DFT results

Task: estimate the r2SCAN+rVV10 with HSE06 band edges result for MoTe2 on MoSSe.
Answer: conduction-band offset (top layer minus the bottom layer) -0.065 eV

Task: estimate the r2SCAN with HSE06 band edges result for TiPdGe on 4H-SiC(0001) (remark: this method failed its lab check).
Answer: E_c − E_F at the interface 0.81 eV and E_F − E_v at the interface 2.32 eV

Q: What does HSE give for P replacing As at the interface between In0.5Al0.5As and the In0.5Ga0.5As(001) substrate (1.44 x 10^14 cm^-2)?
A: The energy change on moving the impurity from the main interface site to the As site in the bulk of In0.5Ga0.5As is 0.06 eV, the energy of the As-site substitutional defect in the first atomic layer on the In0.5Ga0.5As side, relative to the primary interface site is 0.03 eV, the relative energy (As site in the 2nd atomic layer of In0.5Al0.5As vs. main interface site) is 0.00 eV and the energy change on moving the impurity from the main interface site to the As site in the bulk of In0.5Al0.5As is 0.00 eV.

Task: estimate the r2SCAN with hybrid band edges result for an a-Sm0.6Ti0.4O1.7/GaN stack (remark: a learned potential made the glass; this method failed a lab check: barrier for electrons; 4f levels left out).
Answer: conduction-band offset (insulator minus the semiconductor) 1.175 eV

Q: What does r²SCAN give for the interface between Pd2Si and F-terminated diamond(111)?
A: The interface energy is -4.36 J/m².

Task: estimate the r2SCAN+rVV10 with HSE06 band edges result for R-3m Bi(01-12) on Pn-3m Ag2O(110) (remark: this method failed a lab check: a barrier's change between two metals on one substrate).
Answer: E_c − E_F at the interface 0.19 eV and E_F − E_v at the interface 0.84 eV

Q: What does r²SCAN give for AuRu in contact with a-HfO2 (remark: a learned potential made the glass)?
A: The vacuum work function of the electrode cleaved from the insulator is 4.864 eV and the W_sep (unrelaxed) is 0.593 J/m².

Q: What does r²SCAN give for ScSi(010)/Si(001), O interstitial at the interface (1.69 x 10^14 cm^-2) (remark: the Fermi level reaches a band edge; an idealized interface; this method failed its lab check)?
A: The change in electron barrier height upon doping is 0.02 eV.

Q: What does HSE06 with spin–orbit coupling give for In0.125Al0.875As/In0.375Ga0.625P on GaAs(001)?
A: The conduction-band offset (second layer minus the first layer) is 0.060 eV, the valence-band offset (first layer minus the second layer) is 0.022 eV, the computed E_g(first layer) is 1.869 eV and the computed E_g(second layer) is 1.951 eV.

Q: What does r2SCAN+rVV10 with HSE06 band edges give for a film of Ge2Sb2Te5(0001) (P-3m1) on PbSe(111) (Fm-3m)?
A: The valence-band offset (film minus the substrate) is -0.38 eV.

Task: estimate the r2SCAN+rVV10 result for CuGaSe2(101) (I-42d)/SrBi2Ta2O9(110) (Cmc2_1).
Answer: ideal work of separation (W_sep) 0.72 J/m², shortest interatomic distance across the interface 1.85 Å and interfacial dipole 0.47 eV

Task: estimate the r2SCAN+rVV10 with HSE06 band edges result for Pbca PdS2(001) on Fm-3m BaO(100).
Answer: valence-band offset (film minus the substrate) 0.04 eV and conduction-band offset (film minus the substrate) -2.28 eV

Q: What does r2SCAN+rVV10 give for P6/mmm HfB2(0001) on P-3m1 SrMg2Bi2(0001) (remark: this method failed a lab check: work of separation)?
A: The ideal work of separation (W_sep) is 1.95 J/m².

Q: What does r2SCAN+rVV10 give for SrZrO3(101) (Pnma)/Pd(100) (Fm-3m) (remark: this method missed its lab check)?
A: The out-of-plane optical permittivity ε_∞,⊥ of the film is 4.28.

Task: estimate the r²SCAN result for Zn substituting for Ga at the ZrB2(0001)/GaN(0001) interface (2.85 x 10^14 cm^-2) (remark: the reference site may not be converged; a lone dopant may differ; an idealized interface; this method failed its lab check on Si and Ge).
Answer: E(solute at interface) − E(solute in bulk GaN) -1.00 eV

Task: estimate the r2SCAN+rVV10 result for I4/m Nb4N5(100) on C2/m AlNbO4(001).
Answer: shortest interatomic distance across the interface 1.95 Å and interfacial dipole -0.41 eV

Task: estimate the r2SCAN+rVV10 with HSE06 band edges result for a film of Mg2NF(001) (I4_1/amd) on NdN(100) (Fm-3m) (remark: 4f levels left out).
Answer: valence-band offset (film minus the substrate) -1.20 eV and conduction-band offset (film minus the substrate) 1.98 eV

Q: What does r2SCAN with HSE06 band edges give for PdCoO2 on Si(111) (remark: this method failed its lab check)?
A: The E_c − E_F at the interface is -0.05 eV and the E_F − E_v at the interface is 1.17 eV.

Q: What does r2SCAN+rVV10 give for Co2Si(100) (Pnma)/TaC(100) (Fm-3m)?
A: The ideal work of separation (W_sep) is 4.33 J/m², the shortest interatomic distance across the interface is 1.83 Å and the work function difference (film minus the substrate) is 0.49 eV.

Q: What does r2SCAN+rVV10 with HSE06 band edges give for RuB2(001) (Pmmn) on top of GdTaO4(11-1) (P2/c) (remark: this method failed a lab check: a barrier's change between two metals on one substrate; 4f levels left out)?
A: The E_c − E_F at the interface is 1.44 eV and the E_F − E_v at the interface is 4.16 eV.

Task: estimate the r2SCAN+rVV10 result for two-layer MnPS4.
Answer: out-of-plane interlayer force constant per unit area 47.1 GPa/nm, shear stiffness per unit area 16.9 GPa/nm and vertical gap between the layers' outermost atomic centres 2.222 Å

Task: estimate the r²SCAN result for the interface between TaSi2 and Si(100), with interfacial In.
Answer: interface energy 1.62 J/m²

Task: estimate the r2SCAN+rVV10 result for F-43m AlSb(110) on Pmc21 ScAlN2(110) [wurtzite (10-10)].
Answer: ideal work of separation (W_sep) 1.36 J/m², shortest interatomic distance across the interface 1.86 Å and interfacial dipole 2.18 eV

Q: What does r2SCAN+rVV10 give for the Fe(110)/NiGe(011) (MnP structure) interface?
A: The separation work is 3.22 J/m², the metal–substrate work of adhesion W_a (not exceeding 2σ_metal) is 3.22 J/m², the contact angle (CA) is 82 ° and the interfacial spacing d is 1.79 Å.

Task: estimate the r2SCAN+rVV10 result for Pm-3m YPt3(100) on I4/mmm TiH2(101).
Answer: ideal work of separation (W_sep) 3.21 J/m², shortest interatomic distance across the interface 1.78 Å and work function difference (film minus the substrate) 1.21 eV

Task: estimate the r²SCAN result for WSi2 on Si(001), with segregated B.
Answer: interface energy 1.69 J/m²

Task: estimate the r2SCAN+rVV10 result for Y(0001) on Li3PO4(010) (lithiophosphate structure).
Answer: interfacial spacing d 2.63 Å

Task: estimate the r2SCAN+rVV10 result for Nb(100) (Im-3m)/MgO(100) (Fm-3m) (remark: this method failed a lab check: work of separation).
Answer: ideal work of separation (W_sep) 1.12 J/m²

Task: estimate the r2SCAN+rVV10 result for AlSb(110) (F-43m)/BP(110) (F-43m).
Answer: ideal work of separation (W_sep) 1.34 J/m², shortest interatomic distance across the interface 2.34 Å and interfacial dipole -0.67 eV

Task: estimate the r2SCAN+rVV10 with HSE06 band edges result for F-43m AlAs(110) on C2/c BiO2(100).
Answer: valence-band offset (film minus the substrate) 0.75 eV and conduction-band offset (film minus the substrate) 0.42 eV

Q: What does r2SCAN+rVV10 give for Sn(100) on Zr-ended SrZrO3(101) (orthorhombic perovskite structure) (remark: this method failed a lab check: a work of adhesion's change between two substrates)?
A: The separation work is 0.62 J/m², the metal–substrate work of adhesion W_a (not exceeding 2σ_metal) is 0.62 J/m² and the contact angle (CA) is 87 °.

Q: What does HSE06 with spin–orbit coupling give for the interface of In0.3125Al0.3125Ga0.375As with InP, coherently strained to (110)-oriented InP?
A: The conduction-band offset (second layer minus the first layer) is -0.006 eV, the valence-band offset (first layer minus the second layer) is 0.353 eV, the computed E_g(first layer) is 1.038 eV and the computed E_g(second layer) is 1.384 eV.